First-principles data

r2SCAN gives K3AlP2 [Ibam] (+2.4% biaxial strain in the (001) plane) a first-shell K bond distance (max.) of 3.921 Å and a strain perpendicular to the (001) plane of -1.039 %.
HSE06 predicts that KLiSnS2 [C2/m] (at 4 GPa) has a first-shell K bond distance (max.) of 3.403 Å and a (V − V$_{0}$)/V$_{0}$ of -16.69 %.
r2SCAN gives K$_{4}$H$_{2}$ClBr [P2/m] (at a pressure of 6 GPa) a first-shell K bond distance (max.) of 3.020 Å and a (V − V$_{0}$)/V$_{0}$ of -21.95 %.
r2SCAN gives K$_{2}$NaH$_{2}$F [Cm] (-2.4% equibiaxial strain in (001)) a first-shell K bond distance (max.) of 2.813 Å and a strain perpendicular to the (001) plane of 1.617 %.
r2SCAN predicts that KBa$_{2}$BiO$_{5}$ [Immm] has a first-shell K bond distance (max.) of 3.239 Å.
HSE06 predicts that KLi$_{2}$F$_{3}$ [Immm] (-0.8% equibiaxial strain in (010)) has a first-shell K bond distance (max.) of 3.446 Å and a strain perpendicular to the (010) plane of 0.772 %.
r2SCAN gives K$_{2}$PtS$_{2}$ [Immm] (+1% equibiaxial strain in (010)) a first-shell K bond distance (max.) of 4.116 Å and a strain perpendicular to the (010) plane of -0.710 %.
PBEsol gives KBr$_{2}$ [C2/m] (+1.5% equibiaxial strain in (100)) a first-shell K bond distance (max.) of 3.385 Å and a strain perpendicular to the (100) plane of -2.200 %.
r2SCAN gives K$_{2}$MgH$_{3}$F [Immm] a first-shell K bond distance (max.) of 2.844 Å.
r2SCAN gives CsKLi$_{2}$ZrSe$_{4}$ [P2] (-1% axial strain in the [100] direction) a first-shell K bond distance (max.) of 4.493 Å and a mean strain normal to the load axis of 0.225 %.
r2SCAN gives K3H2F [Immm] a first-shell K bond distance (max.) of 2.834 Å.